Calculated properties

the reaction Ru(PhEt)(chd)* → Ru(PhEt)* + chd* on Ru(0001) precovered with 7.5 O per nm², 1.59 nm² cell, PhEt: ethylbenzene, chd: 1,3-cyclohexadiene by harmonic transition-state theory on rev-vdW-DF2 (remark: this method missed its lab check on clean surfaces' barriers; the path may rise further; any barrier to entering the layer is left out; only an estimate, as no saddle converged; may be too fast, as any rise to the separated fragments isn't counted) => log10(reaction probability per collision from the gas) at 300 °C, site blocking by the layer ignored -4.3